Calculated properties

[BEEF-vdW against the same mixture relaxed again] Ni₃SiH (R3̄c), compare: mixture: reaction energy for formation from competing phases with the BEEF-vdW functional = 83 meV atom⁻¹
[BEEF-vdW against the same mixture relaxed again] K₃PtIn (P6̄m2), compare: mixture: reaction energy for formation from competing phases with the BEEF-vdW functional = -1 meV atom⁻¹
[BEEF-vdW against the same mixture relaxed again] Li₂CuTaTe₄ (P4̄2m), compare: mixture: reaction energy for formation from competing phases with the BEEF-vdW functional = 22 meV atom⁻¹
[BEEF-vdW against the same mixture relaxed again] Li₂H (R3̄m), compare: mixture: reaction energy for formation from competing phases with the BEEF-vdW functional = 50 meV atom⁻¹
[BEEF-vdW against the same mixture relaxed again] MgHf₃S₆ (C2/m), compare: mixture: reaction energy for formation from competing phases with the BEEF-vdW functional = 20 meV atom⁻¹